Calculated properties

| Formula | Symmetry | Method | Ionization potential (IP) [eV] |
|---|---|---|---|
| monoclinic BeSr2Si2O7(110) slab | C2/c, monoclinic | r2SCAN | 6.44 |